Q: What does HSE06 on r2SCAN geometries give for an O atom (bonded to 4 In at 2.07 to 2.32 Å) in low-density a-InGaZnO₄ model with ρ = 5.53 g·cm⁻³ (defect-free, quenched sample 3) (remark: such values missed their lab check; a learned potential made the glass; the sign means little, as η is near 1)?
A: The ¹⁷O quadrupolar coupling constant C_Q is 2.51 MHz.

Task: estimate the r2SCAN meta-GGA result for an O atom (bonded to 2 In and 2 Ga; to 1 In, 2 Ga and 1 Zn without the defect; 3.84 Å from the defect) at interstitial H (charge -1; as a hydroxyl; nearest metals Ga at 2.3 Å, In at 2.4 Å, In at 2.6 Å, Zn at 2.7 Å and In at 2.9 Å) in a-In–Ga–Zn–O with cation ratio In:Ga:Zn = 2:1:2 (remark: such values missed their lab check; a learned potential made the glass; metals trap two of the electrons, and in HSE06 such forms are almost never as stable as charge +1).
Answer: ¹⁷O quadrupolar coupling constant C_Q -3.14 MHz and EFG tensor asymmetry 0.72

Q: What does HSE06 on r2SCAN geometries give for an O atom (bonded to 2 In and 1 Zn at 1.98 to 2.09 Å) in amorphous In-Ga-Zn oxide (In:Ga:Zn = 4:1:1) (defect-free, quenched sample 1) (remark: such values missed their lab check; a learned potential made the glass)?
A: The ¹⁷O quadrupolar coupling constant C_Q is 6.41 MHz.

Q: What does r2SCAN meta-GGA give for an O atom (bonded to 1 In, 1 Ga and 2 Zn; 3.34 Å from the defect) at interstitial H (charge +1; as a hydroxyl; nearest metals Ga at 2.4 Å, Zn at 2.5 Å, Zn at 2.6 Å, Zn at 2.8 Å and Ga at 2.9 Å) in a-In–Ga–Zn–O with cation ratio In:Ga:Zn = 1:1:2 (remark: such values missed their lab check; a learned potential made the glass)?
A: The ¹⁷O quadrupolar coupling constant C_Q is 3.15 MHz and the EFG tensor asymmetry is 0.83.